First-principles data

Pca2₁ HfO₂, (011) film, ε_biax = +2%, homogeneous ferroelectric switching, oxygen-crossing path, Pbcm intermediate structure by HSE06 on r2SCAN+rVV10 geometries (remark: not checked against measurements) → ferroelectric switching energy barrier 199.9 meV per formula unit
ZnO (wurtzite), Na content 25% and Ga content 25% of cation sites, zero stress, one Zn₂₄Na₁₂Ga₁₂O₄₈ special quasirandom structure (SQS) by r2SCAN+rVV10 (remark: the gap is narrow, which makes responses unsure) → effective polar phonon frequency (⊥ c) 353 1/cm, effective polar phonon frequency along c 354 1/cm
the gas-phase dissociative electron attachment e⁻ + AlH3(AsH3) → AlH2(AsH3)⁻ + H by r2SCAN-D4//ωB97X-D3(BJ) (remark: not checked against measurements) → thermochemical reaction threshold ΔE(0 K) 2.52 eV
Ni at the Σ7 (213̄0)[0001] symmetric tilt grain boundary in hcp Ru, substitutional at Ru site, 3.28 solute atoms/nm² by LAK + Landauer transport (remark: the same calculation in r2SCAN missed its lab check on pure metals' clean boundaries; the solute changed the boundary's structure; may not be converged) → solute-induced increase in specific grain boundary resistance -0.008 fΩ m², Sharvin-corrected specific resistance 0.571 fΩ m², average electron reflection coefficient 45.6 %, G/A (Landauer) 0.7984 ×10¹⁵ S/m²
GaN (wurtzite), Ca content 25% and Zr content 25% of cation sites, cell relaxed to zero stress, single Ga₂₄Ca₁₂Zr₁₂N₄₈ SQS, lowest-energy polarization inversion path found with no imposed uniformity, 48 f.u. by HSE06 on r2SCAN+rVV10 geometries (remark: not checked against measurements) → ferroelectric switching energy barrier 40.0 meV per formula unit
gas-phase reaction GeMe3(NHEt) → GeMe3 + NHEt by PBE0-D3(BJ) → Ge-N bond length to the leaving ligand in the reactant 1.846 Å, overall Wiberg-Mayer bond order between the leaving ligand and the rest of the complex 0.86, relaxed force constant of the bond that breaks 307 N/m, atoms-in-molecules (AIM) charge on the leaving ligand in the reactant -0.56 e, non-ZPE-corrected dissociation energy to fragments in their unrelaxed geometries 348 kJ mol⁻¹
gallium nitride, point defect O_N, defects of charge +1 at 1×10²⁰ cm⁻³, no scattering by free electrons or holes, mean over crystal directions by HSE06 (partly with r2SCAN force constants) + T-matrix and Boltzmann transport (remark: the same calculation in r2SCAN missed its lab check on dopants that give free carriers; the defect's scattering is probably a little low) → 300 K lattice thermal conductivity with phonon MFPs boundary-limited to 20 nm 19.2 W m-1 K-1, 300 K lattice thermal conductivity with phonon MFPs boundary-limited to 100 nm 49.5 W m-1 K-1, 300 K lattice thermal conductivity with phonon MFPs boundary-limited to 1000 nm 111 W m-1 K-1
amorphous InGaZnO4, In atom (bonded to 5 O and 1 H; to 5 O without the defect; 1.93 Å from the defect) at interstitial H (charge -1; as H on metal; nearest metals Zn at 1.6 Å, In at 1.9 Å, Zn at 2.6 Å, Ga at 3.0 Å and In at 3.3 Å) by r2SCAN meta-GGA (remark: such values missed their lab check, which had only other elements; a learned potential made the glass; usually not the lowest form at this charge) → QCC C_Q for In-115 -120 MHz, asymmetry parameter of the nuclear quadrupole interaction 0.32